First-principles data

| Formula | Space group | Case | Method | Result |
|---|---|---|---|---|
| tetragonal Mg4CoCu3 | P4/mmm, no. 123 | - | PBEsol | lowest optical phonon at the zone centre (negative if imaginary) 50.99 cm⁻¹ |
| cubic IrCo3 | Pm-3m, no. 221 | on the lattice of IrPd3 | r2SCAN | mean Fermi velocity 3.664 10⁵ m/s; spin polarisation near the Fermi level -71.32 %; largest spin moment on one atom 2.210 μB |
| trigonal Pb2Cd3SnS6 | P3m1, no. 156 | - | M11 | onset of strong absorption (10 per μm) 5.441 eV; reflectance at 589 nm 20.56 %; refractive index at 589 nm 2.659; extinction coefficient at 589 nm 0.000; refractive index at 193 nm 3.948; extinction coefficient at 193 nm 1.425 |
| trigonal Mg2Sc2S3Te2 | P-3m1, no. 164 | - | HSE12 | theoretical band gap 2.7 eV |
| NbPt | Pmma | +3.6% shear strain between [010] and [001] | PET-OMAD-S (machine-learned potential) | energy relative to the unstrained cell 4.341 meV/atom; shear stress 2.401 GPa |
| cubic ZrNbMnFe | F-43m, no. 216 | - | r2SCAN | density of states within about 0.2 eV of the Fermi level 0.341 states/eV per atom; mean Fermi velocity 3.882 10⁵ m/s; shear modulus (Hill average) 86.74 GPa; Young's modulus (Hill average) 226.8 GPa; elastic constant C11 385.6 GPa; elastic constant C12 101.3 GPa |
| hexagonal SrHOI | P63mc, no. 186 | - | ωB97X | theoretical band gap 8.8 eV |
| hexagonal CoPtNi6 | P-6m2, no. 187 | - | rMS-RPBEl | density of states within about 0.2 eV of the Fermi level 1.334 states/eV per atom; spin polarisation near the Fermi level -74.50 %; largest spin moment on one atom 2.009 μB |
| CaMgGa4 | P6/mmm | - | SCAN+rVV10 | energy of formation -0.4 eV per atom |
| monoclinic La3AsS3 | P21/m, no. 11 | - | PBEsol | energy of formation -2.0 eV per atom |
| orthorhombic TiNi3 | Pmmn, no. 59 | at 15 GPa | MS-PBEl | theoretical band gap 0.0 eV |
| AgInGa5 | P4/mmm | +2.4% biaxial strain in the (110) plane | r2SCAN | theoretical band gap 0.0 eV |
| orthorhombic W2Co3PtNi2 | Pmm2, no. 25 | +0.75% uniaxial strain along [001] | r2SCAN | volume 12 Å³ per atom |
| trigonal Mg3S2Te | P-3m1, no. 164 | -2% uniaxial strain along [11-20] | CHGNet 0.3.0 (machine-learned potential) | energy relative to the unstrained cell 1.494 meV/atom; uniaxial stress, positive in tension -1.189 GPa |
| triclinic C15Bi2O15W3 | P-1, no. 2 | at 1.5 GPa | r2SCAN+rVV10 | lowest optical phonon at the zone centre (negative if imaginary) 18.49 cm⁻¹ |
| hexagonal yttrium heptatantalate (YTa7O19) | P-6c2, no. 188 | +1% biaxial strain in the (0001) plane | CAM-B3LYP | theoretical band gap 7.9 eV |